Relaxed structures from a DFT study of Ni on Ga's site at the perfect screw dislocation in GaP (F-43m)

They can include metastable forms and reference structures, such as a clean host or a free molecule. Learned potentials proposed many of the starting structures, and made any amorphous part.

The defect in the dipole's cell (Ga287NiP288, net moment 1 μB), relaxed in r2SCAN:
576
Lattice="20.4179 -18.8984 1.9269 19.8643 18.8984 -1.9277 0 0 15.4207" pbc="T T T"
Ga 28.947 9.827 -0.934
Ga 13.305 6.634 -0.651
P 13.307 8.996 -0.725
P 26.706 9.093 -0.725
Ga 15.526 9.811 -0.591
P 15.518 12.182 -0.572
Ga 24.451 13.032 -0.574
P 17.796 5.892 -0.486
P 24.484 5.941 -0.539
Ga 20.019 6.698 -0.468
P 20.007 9.059 -0.512
Ga 22.234 9.864 -0.547
P 22.224 12.227 -0.491
Ga 17.746 12.968 -0.469
Ga 17.825 3.533 -0.341
P 17.723 15.328 -0.33
Ga 19.938 16.141 -0.294
Ga 39.138 0.393 0.01
P 19.858 18.495 -0.04
Ga 5.563 0.458 0.099
Ga 28.864 0.524 0.228
P 24.705 -3.513 0.376
Ga 13.577 -2.844 0.37
P 5.475 2.805 0.372
Ga 34.581 3.474 0.426
Ga 26.93 -2.698 0.465
P 32.359 2.642 0.604
Ga 7.7 3.556 0.61
Ga 11.35 -6.057 0.745
P 11.395 -3.738 0.664
P 7.701 5.927 0.712
P 29.221 -6.671 0.809
Ga 30.078 6.682 0.884
P 9.937 9.04 0.947
Ga 9.932 6.673 1.027
P 30.084 9.046 0.951
P 9.091 -6.708 1.074
Ga 31.436 -5.888 1.143
P 31.415 -3.493 1.228
P 27.825 6.002 1.177
Ga 12.176 9.79 1.158
Ga 25.591 9.88 1.242
P 12.238 2.681 1.295
Ga 27.828 3.672 1.256
P 14.437 5.863 1.321
P 25.591 12.248 1.309
Ga 16.662 6.666 1.415
Ga 23.366 6.726 1.396
P 16.651 9.031 1.356
P 23.36 9.088 1.366
Ga 18.878 9.83 1.413
Ga 14.4 12.942 1.356
P 4.554 -3.501 1.518
Ga 33.658 -2.786 1.499
Ga 6.767 -2.666 1.453
P 10.303 -0.554 1.504
P 25.626 2.797 1.527
Ga 14.453 3.498 1.469
P 21.142 5.919 1.468
P 18.865 12.191 1.455
Ga 21.089 12.996 1.458
P 18.949 2.744 1.622
Ga 21.165 3.558 1.608
P 21.055 15.355 1.607
P 33.52 -0.441 1.81
Ga 12.441 0.354 1.847
Ga 25.59 0.426 1.835
P 23.409 -0.38 1.914
Ga 2.19 0.421 1.922
Ga 19.031 0.389 1.9
Ga 35.763 0.365 1.925
P 16.825 -0.433 1.95
P 6.685 -0.327 2.006
P 19.226 -16.153 2.206
Ga 21.441 -15.336 2.22
P 21.336 -3.546 2.203
Ga 16.887 -2.791 2.191
Ga 23.55 -2.727 2.241
P 14.674 -3.605 2.317
P 35.728 2.709 2.302
Ga 4.361 3.584 2.312
P 21.416 -12.977 2.353
Ga 16.938 -12.249 2.401
Ga 23.639 -12.172 2.425
Ga 19.157 -9.077 2.4
P 19.147 -6.716 2.352
Ga 14.684 -5.965 2.447
Ga 21.369 -5.905 2.355
P 14.71 -13.056 2.5
P 16.932 -9.885 2.45
P 23.636 -9.809 2.453
P 25.865 -6.639 2.509
P 28.127 -3.483 2.522
Ga 10.198 -2.804 2.501
Ga 25.862 -9.001 2.581
P 8.824 2.885 2.624
Ga 31.216 3.498 2.65
Ga 12.458 -9.111 2.66
P 12.462 -6.755 2.671
Ga 28.104 -5.858 2.682
P 31.221 5.867 2.742
Ga 28.887 0.56 2.849
Ga 8.743 0.563 2.897
Ga 28.951 9.85 2.929
P 11.078 5.872 3.021
P 32.596 -6.751 3.064
Ga 7.965 -5.868 3.062
P 28.964 2.881 3.134
Ga 11.077 3.499 3.12
P 13.296 9.021 3.136
P 26.712 9.098 3.145
P 7.988 -3.49 3.22
Ga 30.339 -2.796 3.234
Ga 13.306 6.654 3.209
Ga 26.71 6.738 3.153
P 24.485 5.948 3.32
P 20.004 9.054 3.34
Ga 15.528 9.801 3.271
Ga 22.23 9.858 3.308
P 15.521 12.161 3.295
Ga 24.448 13.024 3.276
P 34.81 -3.598 3.4
Ga 24.504 3.588 3.443
P 17.787 5.884 3.368
Ga 20.013 6.692 3.386
P 22.221 12.22 3.361
Ga 17.743 12.967 3.392
Ga 37.023 -2.787 3.542
Ga 3.406 -2.725 3.502
P 15.589 2.705 3.455
Ga 17.812 3.521 3.514
P 17.717 15.327 3.533
P 22.289 2.778 3.554
Ga 19.93 16.144 3.568
P 26.829 -0.325 3.746
P 3.259 -0.379 3.833
P 20.151 -0.404 3.85
P 36.961 -0.432 3.789
Ga 15.633 0.358 3.82
Ga 22.343 0.422 3.823
Ga 39.166 0.388 3.844
P 19.84 18.498 3.838
P 13.385 -0.458 3.92
Ga 5.442 0.424 3.919
Ga 32.579 0.356 3.899
P 22.563 -16.123 4.124
P 18.01 -3.58 4.132
Ga 20.222 -2.76 4.104
Ga 18.087 -15.379 4.164
P 24.695 -3.499 4.227
Ga 13.526 -2.809 4.224
P 30.445 -0.554 4.24
P 5.485 2.795 4.23
P 18.067 -13.018 4.306
Ga 20.29 -12.206 4.289
P 20.283 -9.844 4.329
P 22.5 -6.673 4.307
Ga 18.032 -5.94 4.274
Ga 26.909 -2.665 4.295
Ga 34.593 3.493 4.294
P 24.759 -12.955 4.359
Ga 15.815 -9.109 4.395
Ga 22.508 -9.036 4.365
P 15.812 -6.749 4.36
Ga 24.726 -5.863 4.393
Ga 13.59 -12.269 4.472
Ga 26.983 -12.167 4.528
P 13.592 -9.911 4.538
P 26.983 -9.809 4.532
P 11.28 -3.511 4.5
P 32.379 2.676 4.471
Ga 7.688 3.671 4.506
Ga 11.301 -5.907 4.595
P 7.683 6.002 4.581
P 29.228 -6.7 4.667
Ga 30.076 6.665 4.732
Ga 29.219 -9.06 4.75
P 9.939 9.049 4.806
P 30.082 9.031 4.801
P 9.082 -6.679 4.938
Ga 9.936 6.685 4.882
Ga 31.489 -6.052 4.992
P 27.843 5.923 5.041
Ga 12.176 9.793 5.048
P 31.533 -3.735 5.068
Ga 27.843 3.551 5.146
Ga 25.581 9.886 5.098
P 12.225 2.631 5.18
P 14.431 5.843 5.175
P 16.653 9.02 5.215
P 23.355 9.084 5.223
P 25.575 12.244 5.169
Ga 14.405 12.923 5.225
Ga 6.786 -2.705 5.282
Ga 14.446 3.473 5.333
P 21.138 5.921 5.324
Ga 16.658 6.655 5.274
Ga 23.362 6.722 5.255
Ga 18.88 9.826 5.268
P 18.872 12.188 5.31
Ga 21.096 12.998 5.311
P 4.56 -3.515 5.365
Ga 33.717 -2.845 5.352
P 25.617 2.805 5.382
Ga 8.714 0.52 5.515
P 18.948 2.745 5.474
Ga 21.165 3.561 5.46
P 21.069 15.359 5.458
P 33.781 -0.496 5.694
P 16.822 -0.439 5.748
Ga 19.019 0.388 5.726
Ga 25.71 0.458 5.655
P 6.576 -0.377 5.793
P 23.491 -0.365 5.766
Ga 2.186 0.42 5.813
Ga 35.929 0.357 5.786
Ga 12.352 0.317 5.916
Ga 16.879 -2.794 6.032
P 19.224 -16.158 6.055
Ga 21.438 -15.343 6.07
P 14.667 -3.613 6.141
P 21.348 -3.538 6.066
Ga 23.564 -2.714 6.104
P 21.417 -12.983 6.207
P 19.152 -6.71 6.212
Ga 21.375 -5.899 6.214
P 35.755 2.699 6.151
Ga 4.355 3.584 6.153
Ga 16.942 -12.241 6.259
Ga 23.639 -12.176 6.281
P 16.936 -9.879 6.31
P 23.632 -9.815 6.307
Ga 19.161 -9.072 6.259
Ga 14.681 -5.973 6.288
P 28.086 -3.515 6.346
P 14.718 -13.043 6.364
Ga 25.86 -9.023 6.431
P 25.853 -6.661 6.358
P 8.82 2.76 6.414
Ga 12.455 -9.118 6.482
P 12.454 -6.757 6.468
Ga 28.083 -5.876 6.524
P 30.436 -0.577 6.544
Ga 31.185 3.484 6.527
Ga 10.196 -2.898 6.57
P 31.212 5.855 6.599
Ga 28.951 9.818 6.787
Ga 7.946 -5.884 6.934
Ga 30.337 -2.901 6.878
P 10.289 -0.573 6.91
P 11.065 5.867 6.872
P 32.593 -6.749 6.982
Ga 11.039 3.5 6.95
Ga 26.708 6.739 6.981
P 13.308 8.989 6.991
P 26.707 9.092 6.989
P 7.948 -3.519 7.109
P 28.965 2.754 7.05
Ga 13.305 6.629 7.063
Ga 15.532 9.793 7.132
Ga 24.45 13.033 7.138
P 17.795 5.892 7.227
P 24.487 5.941 7.174
Ga 20.018 6.698 7.244
P 20.007 9.059 7.199
Ga 22.233 9.865 7.164
P 15.53 12.154 7.16
P 22.223 12.227 7.22
Ga 17.751 12.96 7.248
P 34.816 -3.625 7.281
P 15.614 2.711 7.317
Ga 24.504 3.58 7.315
Ga 37.019 -2.794 7.413
Ga 3.42 -2.717 7.352
P 22.285 2.776 7.408
Ga 17.825 3.533 7.37
P 17.73 15.318 7.389
Ga 19.941 16.137 7.421
Ga 32.505 0.269 7.569
P 3.345 -0.367 7.694
P 20.129 -0.4 7.694
P 26.728 -0.373 7.667
P 36.948 -0.445 7.714
Ga 15.791 0.367 7.671
Ga 22.342 0.42 7.652
Ga 39.144 0.383 7.735
P 19.869 18.492 7.679
P 13.641 -0.487 7.758
Ga 5.563 0.457 7.809
Ga 28.871 0.512 7.949
P 22.555 -16.122 7.984
Ga 18.099 -15.374 8.02
P 17.995 -3.574 7.984
Ga 20.21 -2.756 7.955
Ga 20.295 -12.206 8.143
Ga 18.022 -5.936 8.129
P 24.706 -3.513 8.086
Ga 13.576 -2.844 8.081
P 5.475 2.805 8.083
Ga 34.585 3.456 8.135
P 18.074 -13.016 8.16
P 24.76 -12.952 8.217
P 20.286 -9.846 8.184
Ga 22.51 -9.038 8.221
P 15.799 -6.743 8.216
P 22.502 -6.678 8.163
Ga 24.728 -5.872 8.248
Ga 26.932 -2.698 8.177
Ga 13.58 -12.261 8.329
Ga 15.805 -9.106 8.251
P 32.372 2.593 8.287
Ga 7.7 3.556 8.32
Ga 26.98 -12.147 8.413
P 13.574 -9.891 8.393
P 26.985 -9.79 8.4
P 11.394 -3.739 8.376
P 7.701 5.928 8.422
P 29.221 -6.674 8.518
Ga 11.35 -6.059 8.458
Ga 29.226 -9.043 8.609
Ga 30.095 6.639 8.603
Ga 9.932 6.675 8.738
P 9.938 9.042 8.658
P 30.092 9.015 8.67
P 9.092 -6.715 8.791
Ga 31.439 -5.898 8.854
P 31.423 -3.507 8.942
P 27.832 5.992 8.889
Ga 12.177 9.791 8.871
P 12.238 2.68 9.006
Ga 27.843 3.662 8.961
P 14.438 5.861 9.034
Ga 25.591 9.88 8.954
P 25.591 12.247 9.02
Ga 16.663 6.662 9.132
Ga 23.367 6.725 9.108
P 16.655 9.025 9.078
P 23.36 9.088 9.077
Ga 18.88 9.827 9.127
Ga 14.399 12.947 9.071
P 4.554 -3.501 9.229
Ga 33.679 -2.804 9.178
Ga 6.767 -2.666 9.164
P 10.303 -0.554 9.215
P 25.637 2.794 9.239
Ga 14.453 3.497 9.181
P 21.142 5.919 9.179
P 18.869 12.188 9.172
Ga 21.091 12.995 9.171
P 18.95 2.743 9.333
Ga 21.165 3.558 9.319
P 21.058 15.353 9.322
P 33.476 -0.504 9.604
P 23.425 -0.378 9.63
Ga 35.719 0.329 9.644
Ga 2.196 0.421 9.636
Ga 12.441 0.354 9.557
Ga 19.03 0.389 9.611
Ga 25.613 0.423 9.552
P 16.824 -0.434 9.662
P 6.686 -0.326 9.717
P 19.218 -16.16 9.919
Ga 21.434 -15.339 9.932
P 21.338 -3.546 9.914
Ga 16.886 -2.792 9.902
P 14.673 -3.608 10.028
Ga 23.554 -2.727 9.952
P 35.713 2.685 10.019
Ga 4.361 3.587 10.022
P 21.414 -12.979 10.065
Ga 16.935 -12.256 10.11
Ga 23.638 -12.172 10.136
Ga 19.156 -9.08 10.111
P 19.147 -6.718 10.062
Ga 21.369 -5.905 10.066
P 14.71 -13.07 10.207
P 16.931 -9.891 10.16
P 23.638 -9.807 10.164
P 25.87 -6.632 10.219
Ga 14.683 -5.969 10.158
P 28.142 -3.465 10.229
Ga 10.197 -2.804 10.212
Ga 25.864 -8.996 10.291
P 8.825 2.886 10.334
Ga 12.459 -9.121 10.37
P 12.461 -6.763 10.383
Ga 28.112 -5.845 10.389
Ga 31.242 3.381 10.371
P 31.244 5.791 10.469
Ga 28.935 0.539 10.558
Ga 8.744 0.564 10.607
Ga 28.954 9.841 10.636
P 11.079 5.875 10.731
P 32.598 -6.748 10.778
Ga 7.965 -5.869 10.774
P 28.969 2.86 10.846
Ga 11.078 3.501 10.831
P 13.297 9.025 10.848
P 7.988 -3.491 10.932
Ga 30.359 -2.734 10.932
Ga 13.307 6.656 10.92
Ga 26.713 6.732 10.862
P 26.713 9.093 10.854
P 24.486 5.946 11.03
Ga 15.526 9.81 10.986
Ga 22.231 9.858 11.019
P 15.517 12.177 11.013
Ga 24.449 13.024 10.986
P 34.808 -3.587 11.11
P 17.789 5.881 11.081
Ga 20.013 6.691 11.097
P 20.006 9.052 11.053
P 22.223 12.219 11.073
Ga 17.744 12.971 11.105
Ga 3.407 -2.724 11.214
P 15.589 2.704 11.166
Ga 17.812 3.518 11.226
Ga 24.507 3.585 11.152
P 17.715 15.33 11.246
Ga 37.023 -2.787 11.254
P 22.291 2.776 11.264
Ga 19.929 16.144 11.28
P 3.264 -0.378 11.545
P 36.958 -0.431 11.499
P 26.863 -0.329 11.468
Ga 15.631 0.357 11.53
Ga 22.346 0.421 11.532
Ni 32.609 0.454 11.509
P 19.842 18.499 11.546
P 13.384 -0.46 11.631
P 20.153 -0.406 11.559
Ga 5.445 0.426 11.63
Ga 39.163 0.387 11.554
P 22.564 -16.123 11.834
P 18.009 -3.583 11.842
Ga 20.222 -2.762 11.814
Ga 18.072 -15.392 11.877
P 24.701 -3.499 11.937
Ga 13.525 -2.811 11.935
P 30.614 -0.469 11.908
P 5.487 2.798 11.939
P 18.061 -13.027 12.017
Ga 20.286 -12.211 12
P 20.281 -9.848 12.04
P 22.501 -6.674 12.017
Ga 18.03 -5.944 11.984
Ga 26.918 -2.666 12.007
Ga 34.572 3.459 12.015
P 24.761 -12.952 12.069
Ga 15.812 -9.119 12.105
Ga 22.507 -9.037 12.075
P 15.81 -6.757 12.07
Ga 24.728 -5.862 12.103
Ga 13.592 -12.289 12.18
Ga 26.985 -12.163 12.239
P 13.59 -9.928 12.25
P 26.986 -9.804 12.242
P 11.279 -3.514 12.21
Ga 7.69 3.674 12.216
Ga 11.3 -5.91 12.305
P 32.374 2.556 12.273
P 7.686 6.006 12.291
P 29.23 -6.688 12.376
Ga 30.081 6.646 12.437
Ga 29.222 -9.051 12.459
P 30.084 9.019 12.506
P 9.942 9.057 12.514
P 9.083 -6.686 12.647
Ga 9.938 6.691 12.591
Ga 31.487 -6.027 12.695
P 27.845 5.916 12.75
P 31.528 -3.701 12.766
Ga 12.177 9.807 12.754
Ga 25.581 9.885 12.806
P 12.226 2.632 12.89
Ga 27.846 3.545 12.858
P 14.432 5.844 12.885
P 16.653 9.024 12.924
P 23.356 9.083 12.932
P 25.576 12.243 12.878
Ga 14.384 12.983 12.916
Ga 6.787 -2.702 12.991
Ga 33.678 -2.74 13.002
Ga 14.446 3.473 13.043
P 21.138 5.919 13.033
Ga 16.658 6.656 12.984
Ga 23.361 6.721 12.963
Ga 18.881 9.827 12.978
P 18.872 12.19 13.021
Ga 21.097 12.999 13.022
P 4.562 -3.515 13.077
P 25.618 2.802 13.092
Ga 8.716 0.522 13.226
P 18.948 2.742 13.184
Ga 21.164 3.56 13.168
P 21.069 15.36 13.168
P 33.693 -0.328 13.281
Ga 19.017 0.386 13.434
Ga 25.717 0.455 13.364
P 6.578 -0.375 13.505
P 16.82 -0.441 13.457
P 23.495 -0.366 13.474
Ga 2.187 0.421 13.522
Ga 35.897 0.385 13.468
Ga 12.353 0.318 13.626
Ga 16.878 -2.796 13.742
P 19.224 -16.158 13.765
Ga 21.438 -15.343 13.779
P 21.348 -3.54 13.776
Ga 23.566 -2.716 13.812
P 21.418 -12.982 13.917
P 19.15 -6.714 13.922
Ga 21.374 -5.901 13.924
P 14.667 -3.616 13.851
P 35.768 2.719 13.87
Ga 4.358 3.585 13.862
Ga 16.936 -12.256 13.97
Ga 23.64 -12.174 13.99
P 16.931 -9.889 14.021
P 23.633 -9.813 14.017
Ga 19.157 -9.078 13.968
Ga 14.68 -5.976 13.997
P 14.706 -13.064 14.079
Ga 25.862 -9.02 14.141
P 25.856 -6.657 14.068
P 28.093 -3.506 14.058
P 8.821 2.763 14.123
Ga 12.453 -9.124 14.19
P 12.453 -6.762 14.177
Ga 28.087 -5.869 14.236
P 30.437 -0.536 14.227
Ga 31.179 3.499 14.248
Ga 10.197 -2.897 14.279
P 31.208 5.868 14.316
Ga 7.946 -5.881 14.64
Ga 30.339 -2.858 14.576
P 10.29 -0.572 14.62
P 11.066 5.87 14.581
P 32.587 -6.727 14.686
Ga 11.04 3.502 14.66
Ga 26.705 6.739 14.688
P 7.949 -3.517 14.817
P 28.958 2.769 14.773
P 34.779 -3.531 14.969
P 15.615 2.711 15.027
Ga 24.5 3.58 15.022
Ga 37.009 -2.777 15.116
Ga 3.421 -2.717 15.062
P 22.282 2.776 15.116
Ga 32.482 0.347 15.23
P 3.345 -0.367 15.404
P 20.125 -0.401 15.401
P 26.723 -0.371 15.381
P 36.93 -0.427 15.401
Ga 15.792 0.367 15.38
Ga 22.336 0.419 15.356
P 13.641 -0.486 15.467
P 22.558 -16.12 15.692
Ga 18.111 -15.362 15.729
P 17.994 -3.575 15.694
Ga 20.209 -2.757 15.664
Ga 18.022 -5.937 15.838
P 18.078 -13.008 15.872
P 24.762 -12.951 15.927
Ga 20.298 -12.202 15.853
P 20.287 -9.843 15.894
Ga 22.511 -9.037 15.931
P 15.798 -6.743 15.926
P 22.502 -6.677 15.873
Ga 13.576 -12.258 16.042
Ga 15.805 -9.106 15.961
Ga 24.728 -5.872 15.959
Ga 26.981 -12.145 16.123
P 13.573 -9.889 16.104
P 26.986 -9.789 16.111
Ga 29.227 -9.041 16.319
